Formula; Space group; Theory; Result; lab value
caesium bromide; R3m; PET-OMAD-S (machine-learned potential); "Voigt–Reuss–Hill shear modulus 5.09 GPa; modulus of elasticity (Hill average) 13.46 GPa; relative energy E_rel vs. the CsCl-type polymorph 9.64 meV per atom; ν_VRH 0.323; aggregate compressional wave velocity VP 2.253 km s⁻¹; polycrystalline transverse sound velocity 1.152 km s⁻¹"; "CsBr (CsCl structure, Pm-3m): transverse speed of sound = 1.393 km/s (polycrystal, derived from elastic constants and density, VRH average); CsBr (CsCl type, Pm-3m): Poisson's ratio = 0.263 (single crystal, 286 K, Hill average of single-crystal constants, ultrasonic pulse), longitudinal speed of sound = 2.491 km/s (single crystal, 286 K, Hill average of single-crystal constants, ultrasonic pulse); CsBr (Pm-3m): Young's modulus = 22.3 GPa (polycrystal, 300 K, Hill average computed from single-crystal elastic constants); CsBr (cubic, Pm-3m): shear modulus = 8.8 GPa (polycrystal, 293 K)"
Hf2Pd3Pt3; Fmmm; PET-OMAD-S (machine-learned potential); "Voigt–Reuss–Hill shear modulus 101.9 GPa; modulus of elasticity (Hill average) 262.2 GPa; maximum zone-centre phonon frequency ω_max of the modelled cell 195.4 cm^-1; alloy formation enthalpy from the Pm-3m parent compounds HfPd3 and HfPt3 -21.40 meV per atom; ν_VRH 0.287; aggregate compressional wave velocity VP 4.506 km s⁻¹"; -
BaCaBiF; P4/nmm; PET-MAD-S 1.6 (machine-learned potential); "Voigt–Reuss–Hill shear modulus 18.56 GPa; modulus of elasticity (Hill average) 46.85 GPa; stiffness matrix element C11 60.10 GPa; stiffness matrix element C12 16.30 GPa; stiffness matrix element C13 23.98 GPa; stiffness matrix element C33 47.19 GPa"; -
ordered AlP0.4Sb0.6; I-4m2; PET-MAD-S 1.6 (machine-learned potential); "Voigt–Reuss–Hill shear modulus 34.29 GPa; modulus of elasticity (Hill average) 86.44 GPa; stiffness matrix element C11 110.7 GPa; stiffness matrix element C12 24.52 GPa; stiffness matrix element C13 44.80 GPa; stiffness matrix element C33 91.59 GPa"; -
MgCd2ZnS3O; Pm; MACE-MPA-0 (machine-learned potential); "Voigt–Reuss–Hill shear modulus 19.89 GPa; modulus of elasticity (Hill average) 53.85 GPa; maximum zone-centre phonon frequency ω_max of the modelled cell 476.9 cm^-1; alloy formation enthalpy from the Pm parent compounds MgCd2ZnO4 and MgCd2ZnS4 44.25 meV per atom; ν_VRH 0.353; aggregate compressional wave velocity VP 4.575 km s⁻¹"; -
gallium(III) arsenate; I-4; GGA-PBEsol; "Voigt–Reuss–Hill shear modulus 13.89 GPa; modulus of elasticity (Hill average) 34.99 GPa; stiffness matrix element C11 49.69 GPa; stiffness matrix element C12 -1.37 GPa; stiffness matrix element C13 21.62 GPa"; -
Hf2ZrGa3; Cmmm; PET-OMat-S (machine-learned potential); "Voigt–Reuss–Hill shear modulus 51.43 GPa; modulus of elasticity (Hill average) 133.2 GPa; ν_VRH 0.295; aggregate compressional wave velocity VP 4.250 km s⁻¹; polycrystalline transverse sound velocity 2.290 km s⁻¹; Debye temperature derived from elastic moduli 287.5 K"; -
Zr3HfCN3; I4mm; MACE-MPA-0 (machine-learned potential); "Voigt–Reuss–Hill shear modulus 157.0 GPa; modulus of elasticity (Hill average) 390.5 GPa; stiffness matrix element C11 512.9 GPa; stiffness matrix element C12 129.4 GPa; stiffness matrix element C13 127.0 GPa; stiffness matrix element C33 494.1 GPa"; -
ScIrCo4; F-43m; SevenNet-l3i5 (machine-learned potential); "Voigt–Reuss–Hill shear modulus 71.82 GPa; modulus of elasticity (Hill average) 188.3 GPa; stiffness matrix element C11 262.9 GPa; stiffness matrix element C12 117.3 GPa; stiffness matrix element C44 71.20 GPa; ν_VRH 0.311"; -
La2CaNi2; Cmmm; MACE-MPA-0 (machine-learned potential); "Voigt–Reuss–Hill shear modulus 14.79 GPa; modulus of elasticity (Hill average) 39.19 GPa; ν_VRH 0.325; aggregate compressional wave velocity VP 3.240 km s⁻¹; polycrystalline transverse sound velocity 1.651 km s⁻¹; Debye temperature derived from elastic moduli 184.4 K"; -
TiRhCuAl; F-43m; MACE-MPA-0 (machine-learned potential); "Voigt–Reuss–Hill shear modulus 45.73 GPa; modulus of elasticity (Hill average) 125.7 GPa; stiffness matrix element C11 184.8 GPa; stiffness matrix element C12 156.5 GPa; stiffness matrix element C44 94.84 GPa; ν_VRH 0.374"; -
InGaAlAs3; P3m1; PET-OMat-S (machine-learned potential); "Voigt–Reuss–Hill shear modulus 32.63 GPa; modulus of elasticity (Hill average) 82.11 GPa; stiffness matrix element C11 104.0 GPa; stiffness matrix element C12 34.94 GPa; stiffness matrix element C13 28.26 GPa; stiffness matrix element C33 118.5 GPa"; -
Be4SeO3; P-43m; PET-OMat-S (machine-learned potential); "Voigt–Reuss–Hill shear modulus 74.89 GPa; modulus of elasticity (Hill average) 190.6 GPa; maximum zone-centre phonon frequency ω_max of the modelled cell 873.9 cm^-1; alloy formation enthalpy from the F-43m parent compounds BeSe and BeO 419.7 meV per atom; ν_VRH 0.273; aggregate compressional wave velocity VP 8.139 km s⁻¹"; -
RhIrCu6; P4/mmm; PET-OMat-S (machine-learned potential); "Voigt–Reuss–Hill shear modulus 47.81 GPa; modulus of elasticity (Hill average) 131.3 GPa; stiffness matrix element C11 193.3 GPa; stiffness matrix element C12 161.3 GPa; stiffness matrix element C13 161.8 GPa; stiffness matrix element C33 193.6 GPa"; -
B5Al2P4As3; R3m; PET-OMAD-S (machine-learned potential); "Voigt–Reuss–Hill shear modulus 70.15 GPa; modulus of elasticity (Hill average) 174.6 GPa; stiffness matrix element C11 197.6 GPa; stiffness matrix element C12 52.74 GPa; stiffness matrix element C13 65.14 GPa; stiffness matrix element C33 278.6 GPa"; -
SrZn2Y; Fm-3m; PET-OMat-S (machine-learned potential); "Voigt–Reuss–Hill shear modulus 24.98 GPa; modulus of elasticity (Hill average) 62.61 GPa; stiffness matrix element C11 71.10 GPa; stiffness matrix element C12 27.92 GPa; stiffness matrix element C44 27.53 GPa; ν_VRH 0.253"; -